Simulation summary

Task: estimate the DFT (r2SCAN) result for AlIrRuTa (space group Pmmm).
Answer: density 14.06 g/cm³, mean distance to the nearest neighbour 2.673 Å, lattice constant a 3.369 Å, lattice constant b 4.151 Å, lattice constant c 4.234 Å and mean distance from the Al site to its 12 nearest neighbours 2.781 Å

Task: estimate the DFT (r2SCAN) result for AuC2STa4 (space group P-6m2).
Answer: density 14.32 g/cm³, mean distance to the nearest neighbour 2.317 Å, lattice constant a 3.242 Å, lattice constant c 12.44 Å and mean distance from the Ta site to its 3 nearest neighbours 2.186 Å

Task: estimate the DFT (r2SCAN) result for ordered Mg0.2Hg0.4Zn0.4Te (space group R3m).
Answer: density 6.140 g/cm³, mean distance to the nearest neighbour 2.722 Å, lattice constant a 4.496 Å, lattice constant c 55.36 Å and mean distance from the Mg site to its 4 nearest neighbours 2.777 Å

Task: estimate the DFT (r2SCAN) result for Ca4Ga2IrRu3Si2 (space group Fmm2).
Answer: density 5.709 g/cm³, mean distance to the nearest neighbour 2.607 Å, lattice constant a 8.609 Å, lattice constant b 8.611 Å, lattice constant c 13.36 Å and mean distance from Ir to its 4 nearest neighbours 2.466 Å